Calculated properties

With r²SCAN+U+rVV10, we obtain for Mo3NbO11 (#11) a bulk modulus of 54 GPa.
In the lab, Pd2Ge (P-62m) shows a density of 10.69 g/cm³ (Fe2P type, X-ray density). With DFT (r2SCAN), we obtain for Fe2P-type Pd2Ge a density of 10.49 g/cm³, an energy above competing phases of -64 meV/atom, a cohesive energy of 4.54 eV/atom and a states at Fermi level of 0.21 per eV per atom.
In the lab, BaO2 (I4/mmm) shows a density of 5.43 g/cm³ (tetragonal). With hybrid DFT (HSE06), we obtain for tetragonal BaO2 (I4/mmm) a calculated least direct gap of 3.72 eV, a density of 5.66 g/cm³ and an energy above competing phases of -205 meV/atom.
Calculations on Al2CrC2 (#122) (no spin) with DFT (r2SCAN) yield a formation energy of 0.2 eV/atom.
Calculations on a (0 1 -1)-oriented Mn3Co5Pb3BaF24 surface (#1) with DFT (r2SCAN) yield a surface energy of 0.6 J/m2.
Experiment gives Mn2O3 (ζ, perovskite, P-1) a band gap of 0.45 eV (direct). Calculations on Mn2O3 (manganese(III) oxide) (#15) with hybrid DFT (HSE06) yield a calculated band gap of 2.7 eV.
Calculations on LaCa5Ge3 (#156) with DFT-PBEsol yield a volume of 30 Å³/atom.
Calculations on a (1 0 1)-oriented ordered Hf2.5Zr0.5S4 surface (#6) with the study of adsorption in BEEF-vdW (on RPBE's structures) yield a spread of the adsorption energy of H over BEEF-vdW's ensemble of 0.12 eV.
With DFT (r2SCAN), we obtain for a (2 1 0)-oriented Al2MnGeN4 surface (#31) a surface energy of 2.0 J/m2.
With DFT (r2SCAN), we obtain for MoMn3N4 (#215) a largest atomic moment of 3.66 μB, a magnetisation of 0.00 T and a lead of parallel spins over the best other order of -393.1 meV per magnetic atom.
With r²SCAN+rVV10, we obtain for Cu2HgSiSe2S2 (C2) a shear modulus of 27 GPa and a Young's modulus of 73 GPa.
With the study of adsorption in HSE06+D4 (starting from r²SCAN's structures), we obtain for a (0 0 1)-oriented AlMoSi surface (#107) an adsorption energy of H by HSE06+D4 of -0.88 eV, an adsorption energy of N by HSE06+D4 of -1.46 eV and an adsorption energy of H less that of N by HSE06+D4 of 0.58 eV.
Calculations on WZn4N4Te (#82) with DFT (r2SCAN) yield a bulk modulus of 125 GPa.
With DFT (r2SCAN), we obtain for a (1 0 0)-oriented Sn5InPt3 surface (#15) a surface energy of 0.7 J/m2.
With r²SCAN+rVV10, we obtain for RuNaRb2Br6 (#12) a bulk modulus of 15 GPa.
Calculations on FeAgCl3 (#148) with DFT (r2SCAN) yield a net magnetic moment of 0.0 μB/atom.